DFT results

Task: estimate the r2SCAN+rVV10 result for the (001) surface plane of Sb3AsTe6 (Pmc2_1) (remark: from the mean of two unlike faces).
Answer: CBM depth below vacuum (semi-local functional) 4.25 eV and semilocal ionisation potential IP = E_vac − E_V 4.67 eV

Q: What does DFT (r2SCAN) give for NiRh2 (I4/mmm)?
A: The compression modulus is 204 GPa.

Q: What does the study of adsorption in HSE06 (starting from r2SCAN's structures) give for the (0001) surface plane of LaGdO2 (R-3m) (slab: large)?
A: The HSE06 adsorption energy of CO is -2.45 eV.

Q: What does DFT (r2SCAN) give for the (101) surface plane of La5Si4 (P4_12_12)?
A: The surface energy σ is 0.94 J m⁻².

Task: estimate the DFT (r2SCAN) result for Sc2Se (Pnma).
Answer: enthalpy of formation -1.14 eV/atom

Q: What does DFT (r2SCAN) give for the (112) surface of Nb2Ga3Al3 (P-4m2)?
A: The fluorine adsorption energy calculated with the r²SCAN functional is -1.751 eV.

Q: What does DFT (r2SCAN) give for W4Mo5 (I4/mmm)?
A: The average volume per atom is 15.8 Å³/atom.

Q: What does DFT (r2SCAN) give for the (01-12) surface plane of Ti8C4O3 (R-3m) (remark: on the Ti4C2O side of (01−12), next to Ti)?
A: The energy barrier for NH3 dissociation from the molecularly adsorbed state (r²SCAN) is 0.65 eV, the r2SCAN transition-state energy for NH3 dissociation is -0.141 eV and the r2SCAN energy of NH3 fragments coadsorbed on neighboring sites is -2.09 eV.

Task: estimate the r2SCAN+rVV10 result for InPb2Sb (I-42d).
Answer: calculated energy band gap 0.00 eV

Task: estimate the r2SCAN+U result for Mg2MnNb2O8 (C2/c).
Answer: formation energy of a surface O vacancy 5.11 eV

In the lab, GaP (zinc-blende, F-43m) shows a surface energy of 1.9 J/m² ((110) face).
Task: estimate the r2SCAN+rVV10 result for the (320) surface of zinc-blende GaP (F-43m) (remark: may be polar).
Answer: surface energy σ 1.38 J m⁻²

Q: What does DFT (PBEsol) give for Hf2Al3C4 (P6_3/mmc)?
A: The magnetic moment is 0.00 Bohr magnetons per atom.

Q: What does r2SCAN+rVV10 give for Zr3Te (I-4)?
A: The compression modulus is 114 GPa.

Q: What does DFT (r2SCAN) give for Sr4Nb5O15 (C2/m)?
A: The surface energy for the energetically favored orientation and termination is 1.08 J m⁻².

Task: estimate the DFT (r2SCAN) result for RuBe7Ge8As16 (P1).
Answer: average volume per atom 20.1 Å³/atom

Q: What does DFT (PBEsol) give for 211 MAX phase Cr2AlC?
A: The enthalpy of formation is -0.23 eV/atom.